Simulation summary

monoclinic InAl<sub>7</sub>N<sub>8</sub> (space group No. 8), Al-site Pt, an ordered alloy, on the 2a site with 4 N neighbours at a mean 1.91 Å by DD-RSH-CAM => nearest-neighbour Pt–N distance, charge state 0 2.11 Å, Pt displacement from the ideal lattice site, charge state 0 0.04 Å, nearest-neighbour Pt–N distance, charge state -1 2.14 Å, Pt displacement from the ideal lattice site, charge state -1 0.12 Å, nearest-neighbour Pt–N distance, charge state -2 2.08 Å, Pt displacement from the ideal lattice site, charge state -2 0.47 Å